Calculated properties

DD-PBE0 on HSE06 geometries gives Rh_Hf in m-HfO₂ (charge 0, spin 1/2, about C1 symmetry, nucleus: Hf with 7 O at 2.04 to 2.25 Å, 3.85 Å from the atom with the most spin) (remark: hardly checked against measurements for such a metal; the isotropic part lacks core polarization) a ¹⁷⁷Hf isotropic hyperfine parameter a_iso of 5.28 MHz and a ¹⁷⁷Hf dipolar HFC A_dip (A∥ = A_iso + 2A_dip) of 1.15 MHz.